First-principles data

Crystal; Functional; Remark; 0 K thermochemical limit for the reaction [eV]
gas-phase dissociative ionization e⁻ + ZrF2(NMe2) → ZrF(NMe2) + F⁺ + 2 e⁻; r2SCAN-D4//ωB97X-D3(BJ); "not checked against measurements; a ground state's spin is unsure"; 24.51
gas-phase dissociative electron attachment e⁻ + AlMe(NCO) → AlMe + NCO⁻; r2SCAN-D4//ωB97X-D3(BJ); not checked against measurements; 0.65
gas-phase dissociative electron attachment e⁻ + InMe2(nPr) → InMe2 + nPr⁻; B2GP-PLYP-D3(BJ)//ωB97X-D3(BJ); not checked against measurements; 2.62
gas-phase dissociative ionization e⁻ + V(O)Me2 → VMe2⁺ (rearranged) + O + 2 e⁻; ωB97M-V//ωB97X-D3(BJ); "not checked against measurements; unsure, as CCSD(T) disagrees"; 12.68
the gas-phase dissociative ionization e⁻ + ZrCl3(OPh) → ZrCl2(OPh)⁺ + Cl + 2 e⁻; PBE0-D3(BJ)//ωB97X-D3(BJ); not checked against measurements; 12.03
dissociative attachment process e + SiOCl2 → O + SiCl2⁻ in the gas phase; ωB97M-V//ωB97X-D3(BJ); not checked against measurements; 4.27
the gas-phase dissociative electron attachment e⁻ + TeO2(OH) → TeO2 + OH⁻; ωB97M-V//ωB97X-D3(BJ); not checked against measurements; -0.04
the gas-phase dissociative ionization e⁻ + FeCp → Fe + Cp⁺ + 2 e⁻; B2GP-PLYP-D3(BJ)//ωB97X-D3(BJ); "not checked against measurements; a ground state's spin is unsure"; 10.64